Relaxed structures from a DFT study of CH2CCHCC adsorbed on Al/Cu-terminated η2-CuAl(001) (axes b < c < a)

They can include metastable forms and reference structures, such as a clean host or a free molecule. Learned potentials proposed many of the starting structures, and made any amorphous part.

A slab (Al60C5Cu55H3), relaxed in rev-vdW-DF2 with the first 80 atoms held:
123
Lattice="11.861 0 0 -5.7262 10.3872 0 0 0 27.5" pbc="T T F"
Al 3.222 1.439 6
Cu 5.719 1.651 6.026
Al -0.295 3.516 6
Cu 2.202 3.728 6.026
Al 8.048 5.594 6
Cu -1.315 5.806 6.026
Al 4.531 7.671 6
Cu 7.028 7.883 6.026
Al 1.013 9.749 6
Cu 3.511 9.961 6.026
Al 8.217 1.863 6.053
Al 4.699 3.94 6.053
Al 1.182 6.018 6.053
Al -2.335 8.095 6.053
Al 6.008 10.173 6.053
Cu 1.074 1.818 7.314
Cu 9.417 3.895 7.314
Cu 5.9 5.973 7.314
Cu 2.382 8.05 7.314
Cu -1.135 10.128 7.314
Cu 10.333 1.429 7.399
Cu 6.815 3.507 7.399
Cu 3.298 5.584 7.399
Cu -0.219 7.662 7.399
Cu -3.737 9.739 7.399
Al 5.745 1.694 8.638
Al 2.228 3.772 8.638
Al -1.29 5.849 8.638
Al 7.054 7.926 8.638
Al 3.536 10.004 8.638
Al 2.954 0.985 8.86
Al -0.563 3.063 8.86
Al 7.78 5.14 8.86
Al 4.263 7.217 8.86
Al 0.745 9.295 8.86
Al 0.163 0.276 9.083
Al 8.507 2.353 9.083
Al 4.989 4.431 9.083
Al 1.472 6.508 9.083
Al -2.046 8.586 9.083
Cu 7.436 0.541 10.321
Cu 3.919 2.618 10.321
Cu 0.401 4.696 10.321
Cu -3.116 6.773 10.321
Cu 5.227 8.851 10.321
Cu 4.834 0.152 10.406
Cu 1.317 2.229 10.406
Cu -2.201 4.307 10.406
Cu 6.143 6.384 10.406
Cu 2.625 8.462 10.406
Al 9.552 0.107 11.668
Cu 0.189 0.319 11.694
Al 2.686 0.531 11.72
Al 6.035 2.185 11.668
Cu 8.532 2.397 11.694
Al -0.832 2.608 11.72
Al 2.517 4.262 11.668
Cu 5.015 4.474 11.694
Al 7.512 4.686 11.72
Al -1 6.34 11.668
Cu 1.497 6.551 11.694
Al 3.995 6.763 11.72
Al -4.518 8.417 11.668
Cu -2.02 8.629 11.694
Al 0.477 8.841 11.72
Cu 7.404 0.486 12.982
Cu 3.886 2.564 12.982
Cu 0.369 4.641 12.982
Cu -3.148 6.718 12.982
Cu 5.195 8.796 12.982
Cu 4.802 0.097 13.067
Cu 1.284 2.175 13.067
Cu -2.233 4.252 13.067
Cu 6.111 6.33 13.067
Cu 2.593 8.407 13.067
Al 0.214 0.362 14.305
Al 8.557 2.44 14.305
Al 5.04 4.517 14.305
Al 1.523 6.595 14.305
Al -1.995 8.672 14.305
Al -1.244 5.916 14.53
Al 7.1 7.99 14.53
Al 3.604 10.087 14.513
Al 5.779 1.713 14.568
Al 2.212 3.804 14.583
Al 2.954 0.99 14.692
Al 7.801 5.178 14.729
Al 4.299 7.279 14.726
Al 0.793 9.298 14.724
Al -0.574 3.119 14.761
Cu 3.224 5.47 15.945
Cu 4.157 2.978 15.981
Cu 6.719 3.375 16.019
Cu 7.67 0.944 16.058
Cu 10.229 1.315 16.108
Cu -0.323 7.52 16.071
Cu -3.814 9.59 16.07
Cu 0.662 5.116 16.228
Cu -2.878 7.184 16.184
Cu 5.493 9.28 16.173
Al 0.631 1.029 17.112
Al 1.876 7.189 17.118
Al -1.592 9.354 17.125
Cu 3.087 1.15 17.172
Cu 7.77 5.238 17.219
Al -1.629 5.323 17.243
Cu 4.335 7.332 17.218
Cu 0.84 9.454 17.211
Cu -0.449 3.195 17.287
Al 6.764 7.446 17.263
Al 3.297 9.609 17.251
Al 5.181 4.907 17.431
Al 2.141 3.53 17.544
Al 5.648 1.461 17.595
Al 8.766 2.857 17.567
C 3.584 4.009 18.826
C 6.566 2.379 19.181
H 8.296 1.089 19.351
C 7.993 2.148 19.371
C 4.663 3.826 19.444
C 5.944 3.42 19.853
H 8.444 2.669 20.232
H 6.466 3.995 20.629

A slab (Al60C5Cu55H3), relaxed in rev-vdW-DF2 with the first 80 atoms held:
123
Lattice="11.861 0 0 -5.7262 10.3872 0 0 0 27.5" pbc="T T F"
Al 3.222 1.439 6
Cu 5.719 1.651 6.026
Al -0.295 3.516 6
Cu 2.202 3.728 6.026
Al 8.048 5.594 6
Cu -1.315 5.806 6.026
Al 4.531 7.671 6
Cu 7.028 7.883 6.026
Al 1.013 9.749 6
Cu 3.511 9.961 6.026
Al 8.217 1.863 6.053
Al 4.699 3.94 6.053
Al 1.182 6.018 6.053
Al -2.335 8.095 6.053
Al 6.008 10.173 6.053
Cu 1.074 1.818 7.314
Cu 9.417 3.895 7.314
Cu 5.9 5.973 7.314
Cu 2.382 8.05 7.314
Cu -1.135 10.128 7.314
Cu 10.333 1.429 7.399
Cu 6.815 3.507 7.399
Cu 3.298 5.584 7.399
Cu -0.219 7.662 7.399
Cu -3.737 9.739 7.399
Al 5.745 1.694 8.638
Al 2.228 3.772 8.638
Al -1.29 5.849 8.638
Al 7.054 7.926 8.638
Al 3.536 10.004 8.638
Al 2.954 0.985 8.86
Al -0.563 3.063 8.86
Al 7.78 5.14 8.86
Al 4.263 7.217 8.86
Al 0.745 9.295 8.86
Al 0.163 0.276 9.083
Al 8.507 2.353 9.083
Al 4.989 4.431 9.083
Al 1.472 6.508 9.083
Al -2.046 8.586 9.083
Cu 7.436 0.541 10.321
Cu 3.919 2.618 10.321
Cu 0.401 4.696 10.321
Cu -3.116 6.773 10.321
Cu 5.227 8.851 10.321
Cu 4.834 0.152 10.406
Cu 1.317 2.229 10.406
Cu -2.201 4.307 10.406
Cu 6.143 6.384 10.406
Cu 2.625 8.462 10.406
Al 9.552 0.107 11.668
Cu 0.189 0.319 11.694
Al 2.686 0.531 11.72
Al 6.035 2.185 11.668
Cu 8.532 2.397 11.694
Al -0.832 2.608 11.72
Al 2.517 4.262 11.668
Cu 5.015 4.474 11.694
Al 7.512 4.686 11.72
Al -1 6.34 11.668
Cu 1.497 6.551 11.694
Al 3.995 6.763 11.72
Al -4.518 8.417 11.668
Cu -2.02 8.629 11.694
Al 0.477 8.841 11.72
Cu 7.404 0.486 12.982
Cu 3.886 2.564 12.982
Cu 0.369 4.641 12.982
Cu -3.148 6.718 12.982
Cu 5.195 8.796 12.982
Cu 4.802 0.097 13.067
Cu 1.284 2.175 13.067
Cu -2.233 4.252 13.067
Cu 6.111 6.33 13.067
Cu 2.593 8.407 13.067
Al 0.214 0.362 14.305
Al 8.557 2.44 14.305
Al 5.04 4.517 14.305
Al 1.523 6.595 14.305
Al -1.995 8.672 14.305
Al 5.759 1.736 14.549
Al 2.255 3.86 14.504
Al -1.256 5.921 14.537
Al 7.088 7.992 14.531
Al 3.57 10.03 14.565
Al 2.935 1.024 14.71
Al 7.809 5.184 14.72
Al 4.314 7.224 14.741
Al -0.539 3.105 14.754
Al 0.79 9.328 14.805
Cu 7.646 0.944 16.025
Cu 4.134 3.012 16.02
Cu 6.709 3.394 15.988
Cu 10.228 1.279 16.062
Cu 3.26 5.396 16.083
Cu -0.307 7.525 16.104
Cu -3.823 9.588 16.065
Cu 0.645 5.126 16.168
Cu -2.865 7.22 16.185
Cu 5.484 9.259 16.195
Al 0.557 0.968 17.124
Al 1.921 7.21 17.089
Al -1.599 9.364 17.131
Cu 3.005 1.147 17.192
Al 8.851 3.011 17.159
Cu 7.862 5.259 17.197
Cu 4.351 7.288 17.248
Cu -0.506 3.201 17.256
Al 2 3.38 17.261
Al -1.542 5.444 17.294
Al 6.76 7.419 17.265
Cu 0.838 9.505 17.362
Al 3.392 9.57 17.442
Al 5.485 1.484 17.485
Al 5.336 4.892 17.585
C 2.276 10.32 18.845
C 5.864 2.552 19.146
H 4.088 3.715 19.428
C 5.186 3.832 19.366
C 7.539 0.898 19.497
C 6.901 2.072 19.922
H 5.546 4.406 20.236
H 7.228 2.566 20.847

A slab (Al60C5Cu55H3), relaxed in rev-vdW-DF2 with the first 80 atoms held:
123
Lattice="11.861 0 0 -5.7262 10.3872 0 0 0 27.5" pbc="T T F"
Al 3.222 1.439 6
Cu 5.719 1.651 6.026
Al -0.295 3.516 6
Cu 2.202 3.728 6.026
Al 8.048 5.594 6
Cu -1.315 5.806 6.026
Al 4.531 7.671 6
Cu 7.028 7.883 6.026
Al 1.013 9.749 6
Cu 3.511 9.961 6.026
Al 8.217 1.863 6.053
Al 4.699 3.94 6.053
Al 1.182 6.018 6.053
Al -2.335 8.095 6.053
Al 6.008 10.173 6.053
Cu 1.074 1.818 7.314
Cu 9.417 3.895 7.314
Cu 5.9 5.973 7.314
Cu 2.382 8.05 7.314
Cu -1.135 10.128 7.314
Cu 10.333 1.429 7.399
Cu 6.815 3.507 7.399
Cu 3.298 5.584 7.399
Cu -0.219 7.662 7.399
Cu -3.737 9.739 7.399
Al 5.745 1.694 8.638
Al 2.228 3.772 8.638
Al -1.29 5.849 8.638
Al 7.054 7.926 8.638
Al 3.536 10.004 8.638
Al 2.954 0.985 8.86
Al -0.563 3.063 8.86
Al 7.78 5.14 8.86
Al 4.263 7.217 8.86
Al 0.745 9.295 8.86
Al 0.163 0.276 9.083
Al 8.507 2.353 9.083
Al 4.989 4.431 9.083
Al 1.472 6.508 9.083
Al -2.046 8.586 9.083
Cu 7.436 0.541 10.321
Cu 3.919 2.618 10.321
Cu 0.401 4.696 10.321
Cu -3.116 6.773 10.321
Cu 5.227 8.851 10.321
Cu 4.834 0.152 10.406
Cu 1.317 2.229 10.406
Cu -2.201 4.307 10.406
Cu 6.143 6.384 10.406
Cu 2.625 8.462 10.406
Al 9.552 0.107 11.668
Cu 0.189 0.319 11.694
Al 2.686 0.531 11.72
Al 6.035 2.185 11.668
Cu 8.532 2.397 11.694
Al -0.832 2.608 11.72
Al 2.517 4.262 11.668
Cu 5.015 4.474 11.694
Al 7.512 4.686 11.72
Al -1 6.34 11.668
Cu 1.497 6.551 11.694
Al 3.995 6.763 11.72
Al -4.518 8.417 11.668
Cu -2.02 8.629 11.694
Al 0.477 8.841 11.72
Cu 7.404 0.486 12.982
Cu 3.886 2.564 12.982
Cu 0.369 4.641 12.982
Cu -3.148 6.718 12.982
Cu 5.195 8.796 12.982
Cu 4.802 0.097 13.067
Cu 1.284 2.175 13.067
Cu -2.233 4.252 13.067
Cu 6.111 6.33 13.067
Cu 2.593 8.407 13.067
Al 0.214 0.362 14.305
Al 8.557 2.44 14.305
Al 5.04 4.517 14.305
Al 1.523 6.595 14.305
Al -1.995 8.672 14.305
Al 5.768 1.776 14.508
Al 2.248 3.852 14.534
Al -1.247 5.907 14.507
Al 7.072 8.009 14.519
Al 3.604 10.001 14.591
Al -0.546 3.104 14.713
Al 0.726 9.323 14.706
Al 2.992 1.043 14.806
Al 7.809 5.181 14.752
Al 4.329 7.249 14.775
Cu 7.662 0.908 15.961
Cu 10.232 1.321 16.027
Cu -0.326 7.497 16.021
Cu -3.832 9.605 16.047
Cu 4.153 3.061 16.139
Cu 6.794 3.36 16.1
Cu 3.203 5.469 16.097
Cu -2.93 7.118 16.114
Cu 0.67 5.147 16.192
Cu 5.425 9.358 16.315
Al 0.614 0.978 17.141
Al 5.392 5.17 17.124
Cu -0.431 3.195 17.185
Al 1.868 7.279 17.155
Cu 0.725 9.412 17.171
Al 5.66 1.554 17.29
Al 2.026 3.358 17.326
Cu 7.851 5.243 17.294
Al -1.555 5.381 17.251
Cu 4.287 7.46 17.304
Al 6.792 7.551 17.304
Al -1.856 8.954 17.287
Cu 3.167 1.076 17.372
Al 8.902 2.894 17.49
Al 3.199 9.847 17.661
C -0.95 10.341 18.363
C 6.026 0.056 18.857
C 8.36 0.826 19.122
C 6.991 0.802 19.524
H 10.201 1.925 19.452
C 9.107 1.982 19.458
H 8.701 2.68 20.205
H 6.665 1.446 20.357

A slab (Al60C5Cu55H3), relaxed in rev-vdW-DF2 with the first 80 atoms held:
123
Lattice="11.861 0 0 -5.7262 10.3872 0 0 0 27.5" pbc="T T F"
Al 3.222 1.439 6
Cu 5.719 1.651 6.026
Al -0.295 3.516 6
Cu 2.202 3.728 6.026
Al 8.048 5.594 6
Cu -1.315 5.806 6.026
Al 4.531 7.671 6
Cu 7.028 7.883 6.026
Al 1.013 9.749 6
Cu 3.511 9.961 6.026
Al 8.217 1.863 6.053
Al 4.699 3.94 6.053
Al 1.182 6.018 6.053
Al -2.335 8.095 6.053
Al 6.008 10.173 6.053
Cu 1.074 1.818 7.314
Cu 9.417 3.895 7.314
Cu 5.9 5.973 7.314
Cu 2.382 8.05 7.314
Cu -1.135 10.128 7.314
Cu 10.333 1.429 7.399
Cu 6.815 3.507 7.399
Cu 3.298 5.584 7.399
Cu -0.219 7.662 7.399
Cu -3.737 9.739 7.399
Al 5.745 1.694 8.638
Al 2.228 3.772 8.638
Al -1.29 5.849 8.638
Al 7.054 7.926 8.638
Al 3.536 10.004 8.638
Al 2.954 0.985 8.86
Al -0.563 3.063 8.86
Al 7.78 5.14 8.86
Al 4.263 7.217 8.86
Al 0.745 9.295 8.86
Al 0.163 0.276 9.083
Al 8.507 2.353 9.083
Al 4.989 4.431 9.083
Al 1.472 6.508 9.083
Al -2.046 8.586 9.083
Cu 7.436 0.541 10.321
Cu 3.919 2.618 10.321
Cu 0.401 4.696 10.321
Cu -3.116 6.773 10.321
Cu 5.227 8.851 10.321
Cu 4.834 0.152 10.406
Cu 1.317 2.229 10.406
Cu -2.201 4.307 10.406
Cu 6.143 6.384 10.406
Cu 2.625 8.462 10.406
Al 9.552 0.107 11.668
Cu 0.189 0.319 11.694
Al 2.686 0.531 11.72
Al 6.035 2.185 11.668
Cu 8.532 2.397 11.694
Al -0.832 2.608 11.72
Al 2.517 4.262 11.668
Cu 5.015 4.474 11.694
Al 7.512 4.686 11.72
Al -1 6.34 11.668
Cu 1.497 6.551 11.694
Al 3.995 6.763 11.72
Al -4.518 8.417 11.668
Cu -2.02 8.629 11.694
Al 0.477 8.841 11.72
Cu 7.404 0.486 12.982
Cu 3.886 2.564 12.982
Cu 0.369 4.641 12.982
Cu -3.148 6.718 12.982
Cu 5.195 8.796 12.982
Cu 4.802 0.097 13.067
Cu 1.284 2.175 13.067
Cu -2.233 4.252 13.067
Cu 6.111 6.33 13.067
Cu 2.593 8.407 13.067
Al 0.214 0.362 14.305
Al 8.557 2.44 14.305
Al 5.04 4.517 14.305
Al 1.523 6.595 14.305
Al -1.995 8.672 14.305
Al 5.799 1.761 14.515
Al 2.264 3.845 14.525
Al -1.228 5.913 14.517
Al 7.048 7.933 14.578
Al 3.531 10.041 14.59
Al -0.527 3.11 14.722
Al 7.816 5.134 14.719
Al 4.261 7.229 14.697
Al 0.746 9.349 14.741
Al 3.004 1.056 14.796
Cu 10.305 1.292 16.009
Cu -2.891 7.134 16.016
Cu 5.439 9.248 16.031
Cu -3.855 9.612 15.959
Cu 6.714 3.354 16.077
Cu 3.207 5.446 16.074
Cu -0.328 7.542 16.102
Cu 7.726 0.956 16.199
Cu 4.138 3.027 16.203
Cu 0.658 5.176 16.178
Al 8.939 3.036 17.102
Al 5.408 5.162 17.132
Al 1.946 7.319 17.098
Cu -0.486 3.248 17.201
Cu 7.875 5.275 17.225
Cu 4.383 7.393 17.177
Al 5.497 1.287 17.286
Al 1.938 3.39 17.29
Al -1.537 5.494 17.294
Al -1.69 9.236 17.268
Cu 0.812 9.472 17.254
Cu 2.955 1.188 17.424
Al 6.904 7.547 17.501
Al 0.435 0.942 17.649
Al 3.443 9.76 17.648
C -3.478 9.824 18.053
C -4.349 9.03 18.762
C 11.36 0.063 19.185
C 9.928 0.147 19.435
H 9.515 1.169 19.457
C 6.39 9.363 19.587
H 5.981 8.588 20.253
H 3.831 9.938 20.286

A slab (Al60C5Cu55H3), relaxed in rev-vdW-DF2 with the first 80 atoms held:
123
Lattice="11.861 0 0 -5.7262 10.3872 0 0 0 27.5" pbc="T T F"
Al 3.222 1.439 6
Cu 5.719 1.651 6.026
Al -0.295 3.516 6
Cu 2.202 3.728 6.026
Al 8.048 5.594 6
Cu -1.315 5.806 6.026
Al 4.531 7.671 6
Cu 7.028 7.883 6.026
Al 1.013 9.749 6
Cu 3.511 9.961 6.026
Al 8.217 1.863 6.053
Al 4.699 3.94 6.053
Al 1.182 6.018 6.053
Al -2.335 8.095 6.053
Al 6.008 10.173 6.053
Cu 1.074 1.818 7.314
Cu 9.417 3.895 7.314
Cu 5.9 5.973 7.314
Cu 2.382 8.05 7.314
Cu -1.135 10.128 7.314
Cu 10.333 1.429 7.399
Cu 6.815 3.507 7.399
Cu 3.298 5.584 7.399
Cu -0.219 7.662 7.399
Cu -3.737 9.739 7.399
Al 5.745 1.694 8.638
Al 2.228 3.772 8.638
Al -1.29 5.849 8.638
Al 7.054 7.926 8.638
Al 3.536 10.004 8.638
Al 2.954 0.985 8.86
Al -0.563 3.063 8.86
Al 7.78 5.14 8.86
Al 4.263 7.217 8.86
Al 0.745 9.295 8.86
Al 0.163 0.276 9.083
Al 8.507 2.353 9.083
Al 4.989 4.431 9.083
Al 1.472 6.508 9.083
Al -2.046 8.586 9.083
Cu 7.436 0.541 10.321
Cu 3.919 2.618 10.321
Cu 0.401 4.696 10.321
Cu -3.116 6.773 10.321
Cu 5.227 8.851 10.321
Cu 4.834 0.152 10.406
Cu 1.317 2.229 10.406
Cu -2.201 4.307 10.406
Cu 6.143 6.384 10.406
Cu 2.625 8.462 10.406
Al 9.552 0.107 11.668
Cu 0.189 0.319 11.694
Al 2.686 0.531 11.72
Al 6.035 2.185 11.668
Cu 8.532 2.397 11.694
Al -0.832 2.608 11.72
Al 2.517 4.262 11.668
Cu 5.015 4.474 11.694
Al 7.512 4.686 11.72
Al -1 6.34 11.668
Cu 1.497 6.551 11.694
Al 3.995 6.763 11.72
Al -4.518 8.417 11.668
Cu -2.02 8.629 11.694
Al 0.477 8.841 11.72
Cu 7.404 0.486 12.982
Cu 3.886 2.564 12.982
Cu 0.369 4.641 12.982
Cu -3.148 6.718 12.982
Cu 5.195 8.796 12.982
Cu 4.802 0.097 13.067
Cu 1.284 2.175 13.067
Cu -2.233 4.252 13.067
Cu 6.111 6.33 13.067
Cu 2.593 8.407 13.067
Al 0.214 0.362 14.305
Al 8.557 2.44 14.305
Al 5.04 4.517 14.305
Al 1.523 6.595 14.305
Al -1.995 8.672 14.305
Al 5.766 1.762 14.521
Al 2.298 3.838 14.519
Al 7.091 8.015 14.519
Al -1.274 5.904 14.552
Al 3.554 10.007 14.568
Al 4.311 7.225 14.735
Al 0.738 9.346 14.731
Al 2.972 1.02 14.763
Al -0.516 3.137 14.762
Al 7.803 5.199 14.785
Cu 10.281 1.306 15.894
Cu 7.663 0.871 16.053
Cu 6.721 3.355 16.06
Cu 0.672 5.132 16.134
Cu 3.22 5.442 16.088
Cu -2.886 7.194 16.139
Cu -0.275 7.558 16.076
Cu 5.442 9.271 16.109
Cu -3.887 9.621 16.132
Cu 4.154 3.043 16.214
Al 5.445 5.134 17.139
Al 1.946 7.269 17.143
Al -1.658 9.297 17.131
Al 8.763 2.734 17.216
Cu 4.383 7.375 17.243
Cu 2.963 1.129 17.281
Al 5.504 1.284 17.296
Cu -0.508 3.275 17.297
Al 1.938 3.355 17.304
Cu 7.974 5.175 17.335
Al 6.841 7.513 17.305
Cu 0.863 9.46 17.278
Al -1.336 5.802 17.419
Al 0.378 0.919 17.472
Al 3.399 9.74 17.622
C -2.148 4.298 18.352
C 10.04 3.101 18.893
C 10.033 0.569 19.017
C 9.403 1.872 19.179
C 11.364 0.36 19.406
H 6.012 9.715 19.427
H 8.399 1.884 19.64
H -0.029 1.048 20.123
